Calculated properties

Within DFT-r2SCAN, rhombohedral Ba<sub>3</sub>GaSnH<sub>5</sub> (barium gallium tin hydride) in #160 (gap: HSE06, wavelength: 589, thickness: 500) is found to have a theoretical Kane energy of the transition across the least direct gap of 11.05 eV.

Within r2SCAN+rVV10, rhombohedral NaSn<sub>3</sub>SbTe<sub>5</sub> in #160 (gap: HSE06, wavelength: 589, thickness: 500) is found to have a theoretical Kane energy of the transition across the least direct gap of 0.26 eV.

AgMnF3 in Cmcm (gap: HSE06, wavelength: 589, thickness: 500) was studied in r2SCAN+U, where its theoretical Kane energy of the transition across the least direct gap equals 0.00 eV.

Within r2SCAN+D4, trigonal bismuth telluride iodide in #156 (gap: HSE06, wavelength: 589, thickness: 500) is found to have a theoretical Kane energy of the transition across the least direct gap of 0.77 eV.

monoclinic ZrSe<sub>2</sub>S in #11 (gap: HSE06, wavelength: 589, thickness: 500) was studied in r2SCAN+rVV10, where its theoretical Kane energy of the transition across the least direct gap equals 0.00 eV.

Within DFT-r2SCAN, monoclinic magnesium disulfate in #4 (gap: G0W0, wavelength: 589, thickness: 500) is found to have a theoretical Kane energy of the transition across the least direct gap of 0.00 eV.

Within r2SCAN+rVV10, CsPbBiBr6 in P21 (gap: HSE06, wavelength: 589, thickness: 500) is found to have a theoretical Kane energy of the transition across the least direct gap of 0.64 eV.

triclinic Cd<sub>13</sub>Sb<sub>10</sub> (cadmium antimonide) in #2 (gap: HSE06, wavelength: 589, thickness: 500) was studied in r2SCAN+rVV10, where its theoretical Kane energy of the transition across the least direct gap equals 0.76 eV.

Within r2SCAN+rVV10, orthorhombic LiAuS (lithium gold sulfide) in #67 (gap: HSE06, wavelength: 589, thickness: 500) is found to have a theoretical Kane energy of the transition across the least direct gap of 0.78 eV.

monoclinic NaSi<sub>2</sub>BO<sub>6</sub> in #5 (gap: HSE06, wavelength: 589, thickness: 500) was studied in DFT-r2SCAN, where its theoretical Kane energy of the transition across the least direct gap equals 0.01 eV.

Within r2SCAN+rVV10, tetragonal lithium aluminum disulfide in #122 (gap: HSE06, wavelength: 589, thickness: 500) is found to have a theoretical Kane energy of the transition across the least direct gap of 0.00 eV.

rhombohedral BaSrAsI in #160 (gap: G0W0, wavelength: 450, thickness: 500) was studied in DFT-r2SCAN, where its theoretical Kane energy of the transition across the least direct gap equals 0.49 eV.

Within DFT-r2SCAN, trigonal ZrSnCl<sub>6</sub> (zirconium tin chloride) in #163 (gap: HSE06, wavelength: 589, thickness: 500) is found to have a theoretical Kane energy of the transition across the least direct gap of 1.29 eV.

Within r2SCAN+rVV10, triclinic Pd<sub>3</sub>BrCl<sub>5</sub> in #2 (gap: HSE06, wavelength: 2000, thickness: 500) is found to have a theoretical Kane energy of the transition across the least direct gap of 0.00 eV.

Within DFT-r2SCAN, La3Cu3Sb4 in I-43d (gap: HSE06, wavelength: 589, thickness: 500) is found to have a theoretical Kane energy of the transition across the least direct gap of 0.36 eV.

rhombohedral SrPb<sub>2</sub>TeO<sub>6</sub> in #148 (gap: HSE06, wavelength: 589, thickness: 500) was studied in DFT-r2SCAN, where its theoretical Kane energy of the transition across the least direct gap equals 2.51 eV.

Within r2SCAN+U, spinel magnesium chromite (gap: HSE06, wavelength: 589, thickness: 500) is found to have a theoretical Kane energy of the transition across the least direct gap of 0.01 eV.

Within r2SCAN+rVV10, SrAg2SiS4 in I-42m (gap: HSE06, wavelength: 589, thickness: 500) is found to have a theoretical Kane energy of the transition across the least direct gap of 0.00 eV.

Within DFT-r2SCAN, Li7Lu3Cu2As6 in P31m (gap: HSE06, wavelength: 1064, thickness: 500) is found to have a theoretical Kane energy of the transition across the least direct gap of 0.03 eV.

monoclinic K<sub>3</sub>Ca<sub>2</sub>Y<sub>3</sub>Se<sub>8</sub> (potassium calcium yttrium selenide) in #6 (gap: HSE06, wavelength: 589, thickness: 500) was studied in r2SCAN+rVV10, where its theoretical Kane energy of the transition across the least direct gap equals 0.00 eV.

Within r2SCAN+D4, Y7Te8I5 in Cm (gap: HSE06, wavelength: 589, thickness: 500) is found to have a theoretical Kane energy of the transition across the least direct gap of 0.28 eV.

PrLuO3 in Cmcm (gap: HSE06, wavelength: 589, thickness: 500) was studied in DFT-PBE (remark: 4f levels left out), where its theoretical Kane energy of the transition across the least direct gap equals 0.02 eV.

trigonal LiLuGe<sub>2</sub>O<sub>6</sub> in #163 (gap: HSE06, wavelength: 589, thickness: 500) was studied in DFT-r2SCAN, where its theoretical Kane energy of the transition across the least direct gap equals 0.00 eV.

Within DFT-r2SCAN, tetragonal CsNa<sub>2</sub>BP<sub>2</sub> in #139 (gap: HSE06, wavelength: 589, thickness: 500) is found to have a theoretical Kane energy of the transition across the least direct gap of 0.00 eV.

Within DFT-r2SCAN, filled skutterudite ThFe<sub>4</sub>P<sub>12</sub> (gap: HSE06, wavelength: 589, thickness: 500) is found to have a theoretical Kane energy of the transition across the least direct gap of 0.00 eV.

Within DFT-r2SCAN, rhombohedral dilead trioxide in #167 (gap: HSE06, wavelength: 589, thickness: 500) is found to have a theoretical Kane energy of the transition across the least direct gap of 1.36 eV.

Li3AuS2 in P42/mcm (gap: HSE06, wavelength: 1550, thickness: 500) was studied in DFT-r2SCAN, where its theoretical Kane energy of the transition across the least direct gap equals 0.49 eV.

Within DFT-r2SCAN, tetragonal Cs<sub>2</sub>TlScF<sub>6</sub> (cesium thallium scandium fluoride) in #87 (gap: HSE06, wavelength: 589, thickness: 500) is found to have a theoretical Kane energy of the transition across the least direct gap of 1.44 eV.

vacancy-ordered double perovskite cesium hexabromohafnate in #225 (gap: HSE06, wavelength: 589, thickness: 500) was studied in r2SCAN+rVV10, where its theoretical Kane energy of the transition across the least direct gap equals 0.00 eV.

Within DFT-r2SCAN, monoclinic KLiP<sub>2</sub>O<sub>6</sub> in #5 (gap: HSE06, wavelength: 589, thickness: 500) is found to have a theoretical Kane energy of the transition across the least direct gap of 0.34 eV.

cubic ScGa<sub>3</sub>N<sub>4</sub> (scandium gallium nitride) in #221 (gap: HSE06, wavelength: 589, thickness: 500) was studied in DFT-r2SCAN, where its theoretical Kane energy of the transition across the least direct gap equals 0.02 eV.

Within r2SCAN+rVV10, Ta3SI7 in P3m1 (gap: HSE06, wavelength: 808, thickness: 500) is found to have a theoretical Kane energy of the transition across the least direct gap of 0.05 eV.